DFT results

| Crystal | Symmetry | Theory | Remark | Energy of mixing from WMoO6 and CrMoO6 in the P4cc structure [meV/atom] |
|---|---|---|---|---|
| CrWMo2O12 | P4 | PBEsol | doubtful: the cell and its end members may not have kept one structure | 23.44 |